Computed values

Task: estimate the DFT (r2SCAN) result for AuLi2Sn (F-43m).
Answer: net magnetic moment 0.00 μB/atom

Task: estimate the VASP (PBEsol) result for GaAs, doped with 10^19.5 cm⁻³ Be, grown at 575 °C with anion share 0.65 and 10^−0.5 bar of hydrogen, annealed at 575 °C.
Answer: log10 of the holes per cm³ 19.50, acceptor level 0.0202 eV, log10 of the compensating charge per cm³ 12.82, log10 of the solubility per cm³ 20.62 and supersaturation -0.497 eV

Task: estimate the DFT (r2SCAN) result for GaNV3 (Cmcm).
Answer: formation energy -0.77 eV/atom

Task: estimate the VASP (PBE, rigid bands) result for Br|Si3|H with 12.5×10¹² holes per cm².
Answer: Stark shift of the gap 34 meV, gate voltage -1.60 V and capacitance-equivalent thickness 1.49 nm

Task: estimate the DFT (r2SCAN) result for Cu8S7Se2Sn2 (P1).
Answer: density 5.16 g/cm³, energy above competing phases 36 meV/atom, cohesive energy 3.68 eV/atom and states at Fermi level 0.43 per eV per atom

Q: What does DFT (r2SCAN) give for NaO6Ra3Sb (C2/c)?
A: The volume is 18.8 Å³/atom.

Task: estimate the DFT (r2SCAN) result for Cl4CuGa (P-42c).
Answer: formation energy -1.10 eV/atom

Task: estimate the DFT (r2SCAN) result for Ba2O6SbTa (Fm-3m).
Answer: volume 15.5 Å³/atom